Computed values

We ran HSE06 on r2SCAN+rVV10 geometries on TiO2 (α-PbO2 prototype, 8 f.u.) with 1 Al-for-Ti and 1 P-for-Ti substitutions (stress-free C2 structure, lowest-energy arrangement identified) (remark: not checked against measurements; the α-PbO2-type cell's phonons weren't tested) and found that its theoretical bandgap is 3.99 eV.
We ran PBEsol on Cd-substituted Pbca HfO2 (antipolar orthorhombic), Cd/(all cations) = 9.38%, compensating O vacancy site fraction = 4.69% (stress-free, Hf29Cd3O61 SQS supercell, one configuration) (remark: not checked against measurements) and found that its theoretical bandgap (counting any defect levels) is 3.08 eV.
We ran r2SCAN on monoclinic (P21/c) ZrO2 with Yb on 6.25% of the cation sites and compensating vacancies on 1.56% of the O sites (stress-free, one quasi-random Zr30Yb2O63 cell) (remark: not checked against measurements; 4f levels left out) and found that its theoretical bandgap (counting any defect levels) is 3.97 eV.
We ran HSE06 on r2SCAN+rVV10 geometries on rock salt GaN with Mg on 8.33% of the cation sites and Si on 8.33% of the cation sites (stress-free, one quasi-random Ga40Mg4Si4N48 cell) (remark: this method missed its lab check) and found that its theoretical bandgap (counting any defect levels) is 2.38 eV.
We ran HSE06 on r2SCAN+rVV10 geometries on wurtzite AlN with Sc on 33.3% of the cation sites ((0001) film at +3% biaxial strain, one quasi-random Al32Sc16N48 cell, lowest unconstrained path found for polarization reversal in 48 formula units) and found that its theoretical bandgap (at the transition state) is 3.28 eV.
We ran HSE06 on r2SCAN+rVV10 geometries on TiO2 with a rutile-type crystal structure ((100) film clamped to the lattice of RhO2, space group Pnn2) (remark: not checked against measurements) and found that its theoretical bandgap is 3.55 eV.
When Al-substituted Pbca HfO2 (antipolar orthorhombic), Al/(all cations) = 6.25%, compensating O vacancy site fraction = 1.56% (+1% biaxial strain relative to the polar phase's (111) plane, lowest-energy orientation for this phase, one Hf30Al2O63 SQS cell) is calculated with PBEsol (remark: not checked against measurements), the theoretical bandgap (counting any defect levels) is 3.87 eV.
We ran HSE06 on Ca/Sn co-substituted wurtzite AlN with cation-site fractions of 12.5% Ca and 12.5% Sn (stress-free, Al36Ca6Sn6N48 SQS supercell, one configuration) (remark: this method missed its lab check) and found that its theoretical bandgap (counting any defect levels) is 2.38 eV.
We ran r2SCAN+rVV10 on an α-In2Se3-type monolayer of In2Se3 (at +4% biaxial strain, relaxed from a polar start, fourfold metal below and sixfold above) (remark: not checked against measurements) and found that its theoretical bandgap is 1.00 eV.
We ran HSE06 on r2SCAN+rVV10 geometries on tetragonal (P42/nmc) HfO2 with Y on 3.12% of the cation sites and Ta on 3.12% of the cation sites (stress-free, one quasi-random Hf30YTaO64 cell) (remark: not checked against measurements) and found that its theoretical bandgap (counting any defect levels) is 5.65 eV.
When the 8-formula-unit BaTiO3 perovskite supercell with 6 Zr substituted for Ti (SQS, no configurational averaging, zero stress, space group: P4mm) is calculated with DD-PBE0 on r2SCAN+rVV10 geometries (remark: not checked against measurements; its symmetry isn't settled), the theoretical bandgap is 4.51 eV.
When Ge-alloyed polar Pca2₁ ZrO2 with Ge on 6.25% of cation sites ((001) film, +2% biaxial strain, one Zr30Ge2O64 SQS, lowest-barrier unconstrained switching path found, 32 f.u.) is calculated with HSE06 on r2SCAN+rVV10 geometries, the theoretical bandgap (at the transition state) is 5.50 eV.
When antipolar orthorhombic (Pbca) Hf0.5Zr0.5O2 with Ti on 6.25% of the cation sites (clamped to the polar phase's (111) plane at -1% biaxial strain, in its own lowest orientation, one quasi-random Hf15Zr15Ti2O64 cell) is calculated with HSE06 on r2SCAN+rVV10 geometries (remark: not checked against measurements), the theoretical bandgap (counting any defect levels) is 4.71 eV.
We ran r2SCAN on Ti:HfO2 in the non-polar Pbcn phase, 6.25% Ti on cation sites (+3% biaxial strain relative to the polar phase's (111) plane, lowest-energy orientation for this phase, one Hf30Ti2O64 SQS cell) (remark: not checked against measurements) and found that its theoretical bandgap (counting any defect levels) is 3.88 eV.
When wurtzite AlN with Zn on 4.17% of the cation sites and Ti on 4.17% of the cation sites (stress-free, one quasi-random Al44Zn2Ti2N48 cell) is calculated with HSE06 on r2SCAN+rVV10 geometries (remark: this method missed its lab check), the theoretical bandgap (counting any defect levels) is 4.22 eV.
We ran HSE06 on r2SCAN+rVV10 geometries on wurtzite GaN doped with 8.33% Sc on the cation sites (+2% biaxially strained (0001) film, disorder represented by a single Ga44Sc4N48 SQS, concerted polarization flip through the flat-layered hexagonal structure) and found that its theoretical bandgap (at the transition state) is 2.97 eV.
When La,F-codoped t-ZrO2 (P42/nmc) with 3.12% La on the cation sublattice and 1.56% F on the anion sublattice (stress-free, Zr31LaO63F SQS supercell, one configuration) is calculated with HSE06 on r2SCAN+rVV10 geometries (remark: not checked against measurements), the theoretical bandgap (counting any defect levels) is 5.63 eV.
When wurtzite ZnO doped with 25% Cd on the cation sites (film orientation (0001), +3% biaxial strain, Zn36Cd12O48 simulation cell, one quasi-random structure) is calculated with HSE06 on r2SCAN+rVV10 geometries (remark: this method missed its lab check), the theoretical bandgap (counting any defect levels) is 2.04 eV.
We ran HSE06 on r2SCAN+rVV10 geometries on perovskite LaAlO3 ((110) film at +2% biaxial strain, space group C2/c) (remark: not checked against measurements) and found that its theoretical bandgap is 5.10 eV.
We ran HSE06 on r2SCAN+rVV10 geometries on Ce:Hf0.5Zr0.5O2 in the non-polar Pbcn phase, 6.25% Ce on cation sites (+2% biaxial strain relative to the polar phase's (111) plane, lowest-energy orientation for this phase, one Hf15Zr15Ce2O64 SQS cell) (remark: not checked against measurements) and found that its theoretical bandgap (counting any defect levels) is 4.02 eV.
When a (001) superlattice of rutile TiO2 and HfO2 (1 and 1 cation planes in turn, stress-free, space group Cmm2) is calculated with HSE06 on r2SCAN+rVV10 geometries (remark: not checked against measurements), the theoretical bandgap is 4.24 eV.
In the lab, TaNaO3 (Pnma) shows a band gap of 4.0 eV (orthorhombic perovskite). We ran HSE06 on r2SCAN+rVV10 geometries on orthorhombic TaNaO3 in Pnma and found that its theoretical bandgap is 4.28 eV.
When w-ZnS with a 180° domain wall on (10-10) (zigzag 180° wall with IDB* atomic structure, -2% biaxial strain ⊥ Ps) is calculated with r2SCAN+rVV10 (remark: not checked against measurements; small changes of the gap are unreliable), the theoretical bandgap (of a single domain, on the supercell's k-mesh) is 2.77 eV, the theoretical bandgap (with the walls, on the supercell's k-mesh) is 2.82 eV, the valence band maximum referenced to the monodomain VBM is 0.00 eV and the CBM relative to the single-domain CBM is 0.05 eV.
When barium-doped ZrO2, monoclinic P21/c polymorph, 6.25% cation-site substitution, 3.12% of O sites vacant as compensation (-2% biaxial strain relative to the polar phase's (001) plane, lowest-energy orientation for this phase, one Zr30Ba2O62 SQS cell) is calculated with r2SCAN+rVV10 (remark: not checked against measurements), the theoretical bandgap (counting any defect levels) is 4.24 eV.
When wurtzite Al0.75Sc0.25N with La on 2.08% of the cation sites (stress-free, one quasi-random Al35Sc12LaN48 cell) is calculated with r2SCAN+rVV10 (remark: the same calculation in HSE06 missed its lab check), the theoretical bandgap (counting any defect levels) is 3.63 eV.
We ran HSE06 on Mg/Ti co-substituted wurtzite AlN with cation-site fractions of 4.17% Mg and 4.17% Ti (stress-free, Al44Mg2Ti2N48 SQS supercell, one configuration) (remark: this method missed its lab check) and found that its theoretical bandgap (counting any defect levels) is 4.45 eV.
We ran r2SCAN on ZrO2 in the tetragonal P42/nmc structure with Sr replacing 3.12% of the cations, charge-balanced by vacancies on 1.56% of the O sites (stress-free, Zr31SrO63 SQS supercell, one configuration) (remark: not checked against measurements) and found that its theoretical bandgap (counting any defect levels) is 4.40 eV.
We ran HSE06 on r2SCAN+rVV10 geometries on columnar-ordered La-substituted wurtzite AlN (La on 8.33% of cation sites, filled columns parallel to the c axis) (relaxed lattice, Al44La4N48 simulation cell) (remark: this method missed its lab check) and found that its theoretical bandgap (counting any defect levels) is 4.58 eV.
When wurtzite AlN with Ca on 6.25% of the cation sites and compensating vacancies on 2.08% of the N sites (stress-free, Al45Ca3N47 SQS supercell, one configuration) is calculated with HSE06 (remark: this method missed its lab check), the theoretical bandgap (counting any defect levels) is 2.74 eV.
We ran HSE06 on monoclinic P21/c ZrO2 doped with 6.25% Ce on the cation sites (stress-free, Zr30Ce2O64 SQS supercell, one configuration) (remark: not checked against measurements) and found that its theoretical bandgap (counting any defect levels) is 4.21 eV.
As measured, AlF3 (R-3c) has a band gap of 11.0 eV (approximate value). When alpha-AlF3 in R-3c is calculated with optB88-vdW//rev-vdW-DF2 (remark: on a k-mesh that can miss the band edges), the theoretical bandgap is 7.97 eV.
We ran PBEsol on anatase TiO2 with 1 Si for Ti in 8 formula units ((001) film at +2% biaxial strain, space group P-42m) (remark: not checked against measurements) and found that its theoretical bandgap is 1.72 eV.